DFT results

Within r²SCAN with HSE06 band edges, FeB on top of β-Ga2O3(100) (remark: this method failed its lab check) is found to have an electron barrier of 0.32 eV and a hole barrier of 3.87 eV.

Within r²SCAN+rVV10, P-62m NaO(10-10) on Fd-3m C(110) is found to have a shortest distance across of 1.46 Å.

Within HSE06 with spin–orbit coupling, the In0.6875Al0.3125As–In0.8125Ga0.1875As0.8125P0.1875 heterointerface on In0.6875Ga0.3125As(001) is found to have an electron barrier from the first layer into the second of -0.304 eV, a hole barrier from the first layer into the second of -0.085 eV, a calculated first layer's gap of 0.982 eV and a calculated second layer's gap of 0.593 eV.

monolayer SnS2 on Cd(10-10) was studied in r²SCAN+rVV10, where its change of vacuum level on adding the sheet equals 0.956 eV.

HfOs on top of H-terminated diamond(110) was studied in r²SCAN with HSE06 band edges (remark: this method failed its lab check), where its electron barrier equals 4.83 eV and its hole barrier equals 0.46 eV.

GaS(0001) (P63/mmc)/Sr2Si(100) (Pnma) was studied in r²SCAN+rVV10, where its work of separation equals 0.50 J/m², its shortest distance across equals 3.03 Å and its interface dipole equals 1.76 eV.

Within r²SCAN+rVV10, HfS3(001) (P21/m)/BaTiO3(110) (P4mm) is found to have a work of separation of 0.33 J/m², a shortest distance across of 2.78 Å and an interface dipole of -0.04 eV.

MoSi2 on top of Si(111), with Y segregation was studied in DFT-r2SCAN, where its interface energy equals 1.20 J/m².

Within r²SCAN+rVV10, GeSe(100) (Pnma)/PbSe(111) (Fm-3m) is found to have a work of separation of 0.37 J/m², a shortest distance across of 3.31 Å and an interface dipole of 0.02 eV.

Within r²SCAN+rVV10, La2O3(110) (Ia-3)/Ge(110) (Fd-3m) is found to have a work of separation of 1.40 J/m², a shortest distance across of 1.85 Å and an interface dipole of -2.38 eV.

Within r²SCAN with HSE06 band edges, Na on top of AlAs(001) (remark: this method failed a lab check: a barrier's change between two contacts on one III–V crystal; this method failed a lab check: a barrier's change between two nitrides or other such compounds on Si or Ge) is found to have an electron barrier of 0.60 eV and a hole barrier of 1.39 eV.

MoSi2 on top of ZnS(110) was studied in DFT-r2SCAN, where its interface energy equals 1.88 J/m².

Si0.0625Ge0.9375/Zn0.375Cd0.625S on Ge(110) was studied in HSE06 with spin–orbit coupling, where its hole barrier from the first layer into the second equals 1.956 eV, its calculated first layer's gap equals 0.740 eV and its calculated second layer's gap equals 2.442 eV.

Within r²SCAN+rVV10 with HSE06 band edges, Cr2AlC(0001) (P63/mmc)/BaMg2Sb2(0001) (P-3m1) (remark: this method failed a lab check: a barrier's change between two metals on one substrate) is found to have an electron barrier of 0.15 eV and a hole barrier of 1.02 eV.

Hf2Ni on top of β-Ga2O3(-201) was studied in DFT-r2SCAN, where its interface energy equals -4.67 J/m².

Within r²SCAN+rVV10 with HSE06 band edges, P42/mnm IrO2(110) on R-3 In6WO12(12-3-1) (remark: this method failed a lab check: a barrier's change between two metals on one substrate) is found to have an electron barrier of 0.81 eV and a hole barrier of 2.91 eV.